First-principles data

LaMg2NbN4 [Pmn21]; r2SCAN meta-GGA; second-order elastic constant C44 41.8 GPa; second-order elastic constant C55 62.2 GPa; second-order elastic constant C66 53.2 GPa